Simulation summary

orthorhombic Ni5Pt7 (Pmm2) by DFT-r2SCAN => magnetic moment 0.56 μ_B/atom
C26H22MnN12 (P-1) by r²SCAN+rVV10 => magnetic moment 0.08 μ_B/atom
tetragonal Fe2NbGa (P4/mmm) by DFT-r2SCAN => magnetic moment 0.00 μ_B/atom
YbFe2Si2 (I4/mmm) by DFT-r2SCAN => magnetic moment 0.86 μ_B/atom
monoclinic Sr8Pd2Ga (Cm) by DFT-r2SCAN => magnetic moment 0.08 μ_B/atom
MnZn5 (P4/mmm) by DFT-r2SCAN => magnetic moment 0.57 μ_B/atom
monoclinic ilvaite CaFe3Si2O8(OH) by r²SCAN+U => magnetic moment 0.00 μ_B/atom
monoclinic Rb2LiRuBr6 (C2/m) by r²SCAN+rVV10 => magnetic moment 0.00 μ_B/atom
trigonal CrPaOsO6 (P-31c) by r²SCAN+U => magnetic moment 0.11 μ_B/atom
monoclinic C18H12N2NiS2 (P2_1/c) by r²SCAN+rVV10 => magnetic moment 0.06 μ_B/atom
monoclinic Rb2HgF5 (C2/c) by DFT-r2SCAN => magnetic moment 0.00 μ_B/atom
Ra2AlAmO5 (P21) by DFT-r2SCAN => magnetic moment 0.67 μ_B/atom
rhombohedral K2MnNb6Cl18 (R-3) by r²SCAN+U => magnetic moment 0.19 μ_B/atom
triclinic RbNp3O9 (P1) by r²SCAN+U => magnetic moment 0.00 μ_B/atom
orthorhombic Ca3Cr2O7 (Cmc2_1) by r²SCAN+U => magnetic moment 0.00 μ_B/atom
cubic U3Ni3Sb4 (I-43d) by DFT-r2SCAN => magnetic moment 0.60 μ_B/atom
triclinic NaPu2F8 (P-1) by r²SCAN+U => magnetic moment 0.82 μ_B/atom
tetragonal HfTi4Zn (P4/mmm) by DFT-r2SCAN => magnetic moment 0.00 μ_B/atom
AmPO4 (P21/c) by DFT-r2SCAN => magnetic moment 1.00 μ_B/atom
monoclinic ordered Rb1.5Na0.5US3 (C2/m) by r²SCAN+rVV10 => magnetic moment 0.33 μ_B/atom
monoclinic Hf2Ti3Sb2 (C2/m) by DFT-r2SCAN => magnetic moment 0.00 μ_B/atom
monoclinic CsMnUS4 (P2_1/m) by r²SCAN+rVV10 => magnetic moment 0.86 μ_B/atom
hexagonal Ba3Sr3Ag2Au (P-62m) by DFT-r2SCAN => magnetic moment 0.13 μ_B/atom
MnAuSn2 (P-3m1) by DFT-r2SCAN => magnetic moment 0.00 μ_B/atom
rhombohedral K6HfF12 (R-3) by DFT-r2SCAN => magnetic moment 0.11 μ_B/atom
triclinic Li5Ni4MnO10 (P-1) by r²SCAN+U => magnetic moment 0.40 μ_B/atom
rhombohedral BaNiMo2O8 (R-3) by r²SCAN+U => magnetic moment 0.17 μ_B/atom
orthorhombic MnIn2F5 (Pbcn) by r²SCAN+U => magnetic moment 0.00 μ_B/atom
hexagonal Ti5Sb (P-62m) by DFT-r2SCAN => magnetic moment 0.01 μ_B/atom
tetragonal Rb4FeSe4 (P4_2/nmc) by r²SCAN+rVV10 => magnetic moment 0.44 μ_B/atom
monoclinic RaMn(PO4)2 (C2/m) by r²SCAN+U => magnetic moment 0.00 μ_B/atom
tetragonal Zr2MnZn (P4/mmm) by DFT-r2SCAN => magnetic moment 0.00 μ_B/atom